At the r²SCAN on HSE06 geometries level, a S–vacancy defect pair (SP–VP) in zinc blende indium monophosphide [F-43m] (charge +1, spin 1/2, about C1 symmetry, nucleus: S with 3 In at 2.58 to 2.61 Å, part of the defect, 6.27 Å from the atom with the most spin) (remark: this charge is never the stable one) shows a CQ(³³S) of 7.60 MHz and an atomic spin population (Voronoi partitioning) of 0.020 electrons. At the DFT (r2SCAN) level, an O atom (bonded to 1 Ga and 2 Zn at 1.87 to 1.95 Å) in amorphous gallium zinc oxide with an atomic Ga:Zn ratio of 1:5 (pristine, quenched model 7) (remark: such values missed their lab check; a learned potential made the glass) shows a ¹⁷O NMR quadrupolar coupling parameter C_Q of 4.62 MHz and a ηQ of 0.68. According to optB86b-vdW on r²SCAN geometries, a Hf atom occupying a Ru lattice site (HfRu) in RuSi (ruthenium monosilicide) [Pm-3m] (remark: not checked against measurements; may not be converged with the cell's size) has a solution energy of Hf relative to bulk Hf and bulk Ru of 2.13 eV. According to DD-PBE0 on HSE06 geometries, an Y–vacancy defect pair (YAl–VN) in 2H-aluminium nitride (charge 0, spin 1/2, about Cs symmetry, nucleus: Al with 3 N at 1.87 to 1.92 Å, 2.93 Å from the atom with the most spin) has a ²⁷Al quadrupolar coupling constant of 7.79 MHz and an atomic spin population (Voronoi partitioning) of 0.243 electrons. According to r²SCAN on r²SCAN+rVV10 geometries, a surface Zr atom (bonded to 6 O, and to O of the adsorbate; 1.5 Å below the adsorbate-free surface's top heavy atom; one of 2 alike) beside reacted 2,2,6,6-tetramethyl-3,5-heptanedione (enol) (split into C11H19O2 (on Zr) and H (on O)) on hydroxylated m-ZrO2(-111) at a bridging OH coverage of 4.5 nm⁻² (surface concentration Γ = 0.56 nm⁻²) (remark: other products may be lower) has a ground-state QTAIM charge of Zr of 2.67 e, a final-state Bader charge of Zr, including the core-hole charge of 2.72 e and a max–min spread in initial-state Zr 3d5/2 chemical shifts among like atoms of 0.27 eV. According to PBEsol ΔSCF on r²SCAN+rVV10 geometries, a Cl atom (bonded to W, and to Ru of the surface; one of 2 alike) of intact adsorbed WCl5 on Ru(0001) slab with an ordered (2×2) overlayer of O adatoms in threefold hcp positions (¼ monolayer) (surface concentration Γ = 0.99 nm⁻²) (remark: its lab check passed, but had no case like this) has a Cl 2p3/2 core-level binding energy relative to EF (calibrated against one experimental peak) of 198.66 eV. At the r²SCAN on HSE06 geometries level, a Li–N defect pair (LiMg–NO) in rock salt magnesium monoxide (charge -1, spin 1/2, about C4v symmetry, nucleus: O with 5 Mg at 2.04 to 2.08 Å and 1 Li at 2.17 Å, 3.03 Å from the atom with the most spin, mean of 4 alike) (remark: in a test radical the isotropic part was over 25% off the all-electron value) shows a Fermi contact hyperfine coupling a_iso of ¹⁷O of -5.49 MHz and a ¹⁷O anisotropic HFCC A_aniso (A∥ = A_iso + 2A_aniso) of -3.28 MHz. According to ωB97M-V/SMD//B3LYP-D4, the first transition state in the aqueous cleavage of the Ge-O bond of Ge(GeH3)(OH)2-OGeH3 (a cluster model of germanium's native oxide) by HCl (3 further explicit waters, etchant at 1 mol/L, its parts already together, associative path; at this point: Ge-Cl forms and H transfer) has a Wiberg index of the scissile Ge–O bond to the leaving group of 0.62, an intrinsic atomic orbital partial charge on the central germanium atom of 1.28 e, an IAO partial charge of the leaving oxygen atom of -0.84 e and a Wiberg bond index of the forming Ge–Cl bond of 0.19. At the r²SCAN+rVV10 with HSE06 band edges level, a Ti atom occupying an As lattice site (TiAs) in monoclinic diarsenic tritelluride (Wyckoff position 4i, 6-fold coordinated by Te at 2.87 Å on average, chemical potentials chosen to minimize the formation energy, μ_Ti = -2.48 eV and μ_As = 0 eV referenced to the elements) (remark: not converged with the cell's size; not checked against measurements) shows a formation energy at the VBM for charge state -1 of 1.58 eV. At the HSE06 on r²SCAN geometries level, AlSb (F-43m) with Mg on 3.12% of the Al sites (5.4×10²⁰ cm⁻³) (periodic array of neutral dopants, at the undoped r2SCAN+rVV10 lattice, no spin-orbit coupling) (remark: this method missed its lab check) shows a calculated bandgap shift of the undoped host with the same number of holes and a uniform compensating background of 0.001 eV, a hole effective mass from the plasma frequency (undoped host in jellium, same p) of 0.412 m_0 and an unscreened plasma energy of the pristine host with as many holes and a uniform compensating background charge of 1.34 eV. At the harmonic transition-state theory on optB88-vdW//rev-vdW-DF2 level, the reaction Rh(acac)(cod)* + O* → Rh(cyclo[CH2CH2CHCHCH2CHCHCH])(acac)* + OH* on Rh(111) precovered with 7.6 O per nm² (1.57 nm² cell, acac: acetylacetonate, cod: 1,5-cyclooctadiene) (remark: the same calculation in rev-vdW-DF2 missed its lab check on clean surfaces' barriers; the layer rearranges into a higher form than its reference, and a lower one may exist; the layer has a lower arrangement that the search missed; the search may have missed a lower arrangement of the layer; may be too fast, as any rise to the separated fragments isn't counted) shows a log10 of the forward reaction rate per site in s⁻¹ at unit coverages and 200 °C of -6.7, a log10 of the forward reaction rate per site in s⁻¹ at unit coverages and 300 °C of -3.4 and a log10 of the forward reaction rate per site in s⁻¹ at unit coverages and 400 °C of -1.1. According to harmonic transition-state theory on rev-vdW-DF2, the reaction AlH3(N(CH3)3)* → AlH3* + N(CH3)3* on Al-terminated RuAl(100) precovered with 3.1 (Cp) per nm² (A = 1.61 nm²) (remark: this method missed its lab check on clean surfaces' barriers; no saddle, and the path may rise further; may be too fast, as any rise to the separated fragments isn't counted) has a lg(k_fwd/s⁻¹) at 200 °C of 6.4, a lg(k_fwd/s⁻¹) at 300 °C of 7.8, a lg(k_fwd/s⁻¹) at 400 °C of 8.8 and a log₁₀ of the reaction probability per gas-surface collision at 300 °C, without blocking by the layer of -1.2.